Task: estimate the SevenNet-l3i5 (machine-learned potential) result for BiTiLaO₆ (P312) (lattice parameters set to LaZrBiO₆ values).
Answer: lowest zone-center optical phonon frequency (negative if imaginary) 41.10 cm-1

Q: What does PBEsol give for LuZrZnCd (I4/mmm)?
A: The lowest zone-center optical phonon frequency (negative if imaginary) is 75.19 cm-1.

Q: What does rVV10 give for Pt₃NbS₈ (P3̄m1)?
A: The lowest zone-center optical phonon frequency (negative if imaginary) is -111.8 cm-1.

Task: estimate the MACE-MPA-0 (machine-learned potential) result for La₂PSb (P4/mmm).
Answer: lowest zone-center optical phonon frequency (negative if imaginary) 53.61 cm-1

Q: What does PET-OMat-S (machine-learned potential) give for ZnIr₂Ba₂ (Immm)?
A: The lowest zone-center optical phonon frequency (negative if imaginary) is 50.92 cm-1.

Task: estimate the HSE06+D3 result for PtHgCl₆ (C2/m) (uniaxially strained by +3% along [001]).
Answer: lowest zone-center optical phonon frequency (negative if imaginary) 21.53 cm-1

Task: estimate the HSE06 result for WCu3 (Pm-3m) (remark: doubtful).
Answer: lowest zone-center optical phonon frequency (negative if imaginary) 129.1 cm-1

Task: estimate the r²SCAN+D3(BJ)-ATM result for Zn4SnSiO8 (I-4).
Answer: lowest zone-center optical phonon frequency (negative if imaginary) 79.77 cm-1, mean electronic dielectric constant ε_∞ 3.603, directionally averaged long-wavelength refractive index 1.898 and birefringence (n_e − n_o) -0.002

Task: estimate the PBEsol result for HfPd6Zn (P4/mmm).
Answer: lowest zone-center optical phonon frequency (negative if imaginary) 104.0 cm-1

Task: estimate the r2SCAN result for PbZrBa₂O₆ (Fm3̄m) (uniaxially strained by +1% along [111]).
Answer: lowest zone-center optical phonon frequency (negative if imaginary) -78.68 cm-1, mean electronic dielectric constant ε_∞ 4.744, directionally averaged long-wavelength refractive index 2.178 and birefringence (n_e − n_o) 0.009

Q: What does r2SCAN give for CuSrBaAs₂ (Cmc2₁) (remark: doubtful: it relaxed to a cell whose proportions differ from the given one's by over 8%)?
A: The lowest zone-center optical phonon frequency (negative if imaginary) is 43.11 cm-1.

Task: estimate the r2SCAN result for inverse Heusler SnRuMn₂ (-0.5% isotropic strain within the (111) plane).
Answer: lowest zone-center optical phonon frequency (negative if imaginary) 146.8 cm-1